Simulation summary

Calculations on the Oᵢ defect in Ti₂CN [I4₁/amd] (most stable site, O takes a site of N and pushes that atom out, O next to 6 Ti and 1 C, one N atom moved from its own site to a site of C, host C displaced off the lattice sites) with r2SCAN meta-GGA (remark: rough, from a coarse k-mesh) yield an Ω_rel of 8.2 Å^3.